Calculated properties

| Compound | Space group | System | Theory | Remark | Result |
|---|---|---|---|---|---|
| t-Te | - | [0001] axis strained uniaxially by +3.6% | PET-MAD-S 1.6 (machine-learned potential) | - | lowest optical phonon at the zone centre (negative if imaginary) 77.29 cm⁻¹ |
| As1 In2 P1 | P-4m2 | strained +3.6% in shear between [110] and [001] | GFN1-xTB (tight binding) | - | lowest optical phonon at the zone centre (negative if imaginary) 33.72 cm⁻¹ |
| As1 Ca2 F1 | P-3m1 | - | PET-MAD-S 1.6 (machine-learned potential) | - | lowest optical phonon at the zone centre (negative if imaginary) -151.1 cm⁻¹ |
| K2PdO2 | Immm | - | DFT (PBEsol) | - | lowest optical phonon at the zone centre (negative if imaginary) 98.48 cm⁻¹; mean electronic relative permittivity 4.288; long-wavelength refractive index (mean over directions) 2.071 |
| Mg1 O2 Zn1 | P-4m2 | biaxial ε<sub>∥</sub> = +2.4%, (100) plane | DFT-LDA | doubtful | lowest optical phonon at the zone centre (negative if imaginary) 185.1 cm⁻¹ |
| P-AuBr | - | +2% strain along [100], no Poisson relaxation | PBE+D3(BJ) | - | lowest optical phonon at the zone centre (negative if imaginary) 19.91 cm⁻¹; mean electronic relative permittivity 6.038; long-wavelength refractive index (mean over directions) 2.457 |
| SnSi9 | I-4m2 | - | DFT (PBEsol) | - | lowest optical phonon at the zone centre (negative if imaginary) 68.46 cm⁻¹ |
| Au5HI4 | I4/mmm | - | DFT-LDA | - | lowest optical phonon at the zone centre (negative if imaginary) -597.6 cm⁻¹ |
| Ca1 I4 Li2 | P-42m | - | PET-OMAD-S (machine-learned potential) | - | lowest optical phonon at the zone centre (negative if imaginary) 28.29 cm⁻¹ |
| Pd5AlI2 | - | sheet, +0.75% uniaxial strain in its plane, at right angles to a shortest lattice vector | DFT (PBEsol) | - | lowest optical phonon at the zone centre (negative if imaginary) 59.78 cm⁻¹ |
| Al3GaN4 | Pm-3m | - | DFT (PBEsol) | - | lowest optical phonon at the zone centre (negative if imaginary) 226.6 cm⁻¹ |
| HgCdSeTe | Pmm2 | - | PET-OMat-S (machine-learned potential) | - | lowest optical phonon at the zone centre (negative if imaginary) 22.99 cm⁻¹ |
| Si1 Ti1 | Cmmm | [001] axis strained uniaxially by +1.5% | PET-OMat-S (machine-learned potential) | - | lowest optical phonon at the zone centre (negative if imaginary) 140.0 cm⁻¹ |
| C4 Ge3 Si1 | P-43m | +3% (111) biaxial strain, out-of-plane dimension fixed | DFT (PBEsol) | - | lowest optical phonon at the zone centre (negative if imaginary) 205.7 cm⁻¹; mean electronic relative permittivity 8.181; long-wavelength refractive index (mean over directions) 2.860 |
| Hf1 N8 Si5 | I-4 | - | PET-MAD-S 1.6 (machine-learned potential) | - | lowest optical phonon at the zone centre (negative if imaginary) 97.23 cm⁻¹ |
| Cd1 Hg1 S2 | P-4m2 | constrained to the CdHgSe<sub>2</sub> lattice | DFT (PBEsol) | - | lowest optical phonon at the zone centre (negative if imaginary) 38.30 cm⁻¹ |
| Au1 Cs1 Te1 | Pmma | biaxial ε<sub>∥</sub> = -1.2%, (001) plane | DFT (PBEsol) | - | lowest optical phonon at the zone centre (negative if imaginary) 37.21 cm⁻¹ |
| Al3 As5 Ga3 P1 | P3m1 | - | GFN1-xTB (tight binding) | - | lowest optical phonon at the zone centre (negative if imaginary) 33.09 cm⁻¹ |
| Cd1 Mg1 Se2 | R3m | - | DFT-LDA | - | lowest optical phonon at the zone centre (negative if imaginary) 41.82 cm⁻¹ |
| S2 V1 | - | 2D sheet, constrained to the TaS<sub>2</sub> lattice | DFT (PBEsol) | - | lowest optical phonon at the zone centre (negative if imaginary) 87.22 cm⁻¹ |
| Ag1 Cu2 Mo1 Ti1 | I4mm | - | MACE-MPA-0 (machine-learned potential) | - | lowest optical phonon at the zone centre (negative if imaginary) 79.31 cm⁻¹ |
| fluorite-type CoSi<sub>2</sub> | - | - | PW91 | - | lowest optical phonon at the zone centre (negative if imaginary) 320.2 cm⁻¹ |
| Al1 Cu1 | P-6m2 | - | EAM (force field) | - | lowest optical phonon at the zone centre (negative if imaginary) 158.6 cm⁻¹ |
| MnCo2Ge | Fm-3m | - | SevenNet-0 (machine-learned potential) | - | lowest optical phonon at the zone centre (negative if imaginary) 86.60 cm⁻¹ |